First-principles data

At the r²SCAN+rVV10 level, a lone Ru adatom at an A step (square microfacet) of Ru(0001), with Zn at every third step-edge site (remark: this method missed its lab check on metal adatoms; the adatom is metastable, as it's lower once it enters or rearranges the surface; the slab's magnetism may be an artefact; the added element's arrangement is assumed) shows an adsorption energy at the step foot, relative to the free atom (negative = bound) of -6.340 eV.